DFT results

Task: estimate the r2SCAN meta-GGA result for Mg$_6$SnAl (P4/mmm) (at the lattice parameters of Mg$_6$GaAl).
Answer: mean density of states in a window of roughly ±0.2 eV centred on E$_F$ 0.381 states/eV per atom, shear modulus (VRH average) 31.09 GPa, Young's modulus E in the Hill approximation 79.51 GPa, elastic stiffness coefficient c$_{11}$ 101.1 GPa, elastic stiffness coefficient c$_{12}$ 38.88 GPa and elastic stiffness coefficient c$_{13}$ 38.59 GPa

Q: What does SOGGA give for Ta$_3$CrAl$_2$C$_2$ (P3m1)?
A: The mean density of states in a window of roughly ±0.2 eV centred on E$_F$ is 0.402 states/eV per atom.

Q: What does TM give for Ba$_2$ScS$_4$ (I4/mmm) (remark: doubtful: the average over energy may be far from the value at the Fermi level itself, and can even change the other way)?
A: The mean density of states in a window of roughly ±0.2 eV centred on E$_F$ is 1.074 states/eV per atom.

Task: estimate the optB86b-vdW result for Y$_2$PbSi (Amm2) (at the lattice parameters of Y$_2$SiGe).
Answer: mean density of states in a window of roughly ±0.2 eV centred on E$_F$ 0.456 states/eV per atom and ⟨v$_F$⟩ 4.883 10⁵ m/s

Task: estimate the AM05 result for Hf2Si3Ge (Amm2).
Answer: mean density of states in a window of roughly ±0.2 eV centred on E$_F$ 0.257 states/eV per atom

Q: What does r2SCAN meta-GGA give for ZrPd$_8$ (I4/mmm)?
A: The mean density of states in a window of roughly ±0.2 eV centred on E$_F$ is 0.865 states/eV per atom, the shear modulus (VRH average) is 58.48 GPa, the Young's modulus E in the Hill approximation is 158.4 GPa, the elastic stiffness coefficient c$_{11}$ is 285.5 GPa, the elastic stiffness coefficient c$_{12}$ is 102.9 GPa and the elastic stiffness coefficient c$_{13}$ is 159.0 GPa.

Q: What does HISS give for Mg4PdZn2 (R-3m)?
A: The mean density of states in a window of roughly ±0.2 eV centred on E$_F$ is 0.257 states/eV per atom.

Task: estimate the DFT (PBEsol) result for Au6PbBi (Pmm2) (on the lattice of Au6GaBi).
Answer: mean density of states in a window of roughly ±0.2 eV centred on E$_F$ 0.296 states/eV per atom

Q: What does DFT-LDA give for Hf$_2$Co$_6$C (Fm$\bar{3}$m)?
A: The mean density of states in a window of roughly ±0.2 eV centred on E$_F$ is 0.795 states/eV per atom, the DOS spin polarization near E$_F$ is -6.49 % and the largest local spin magnetic moment μ$_{spin}$ is 0.244 μB.

Q: What does DFT (PBEsol) give for Sr2IrGe (R3m)?
A: The mean density of states in a window of roughly ±0.2 eV centred on E$_F$ is 0.858 states/eV per atom, the shear modulus (VRH average) is 10.11 GPa, the Young's modulus E in the Hill approximation is 27.13 GPa, the elastic stiffness coefficient c$_{11}$ is 81.29 GPa, the elastic stiffness coefficient c$_{12}$ is 41.68 GPa and the elastic stiffness coefficient c$_{13}$ is 7.60 GPa.

Task: estimate the optPBE-vdW result for Hf$_2$Nb$_2$B$_3$ (C2/m) (under biaxial strain of +1% in the (001) plane).
Answer: mean density of states in a window of roughly ±0.2 eV centred on E$_F$ 0.478 states/eV per atom

Task: estimate the r2SCAN+SOC result for Sr$_2$Zn$_2$InGa$_5$ (C2).
Answer: mean density of states in a window of roughly ±0.2 eV centred on E$_F$ 0.322 states/eV per atom

Q: What does rVV10 give for VSn$_2$S$_6$ (R$\bar{3}$) (at the lattice parameters of NbSn$_2$S$_6$)?
A: The mean density of states in a window of roughly ±0.2 eV centred on E$_F$ is 0.488 states/eV per atom.

Q: What does r2SCAN meta-GGA give for Ti$_6$InBi (Pm$\bar{3}$)?
A: The mean density of states in a window of roughly ±0.2 eV centred on E$_F$ is 1.590 states/eV per atom, the shear modulus (VRH average) is 28.12 GPa, the Young's modulus E in the Hill approximation is 78.02 GPa, the elastic stiffness coefficient c$_{11}$ is 208.2 GPa, the elastic stiffness coefficient c$_{12}$ is 69.14 GPa and the elastic stiffness coefficient c$_{44}$ is 13.71 GPa.

Q: What does r2SCAN+SOC give for W$_2$Pd$_3$Pt$_3$ (C222)?
A: The mean density of states in a window of roughly ±0.2 eV centred on E$_F$ is 0.605 states/eV per atom.

Task: estimate the HSE06 hybrid DFT result for BaIrSn (P4/nmm).
Answer: mean density of states in a window of roughly ±0.2 eV centred on E$_F$ 0.435 states/eV per atom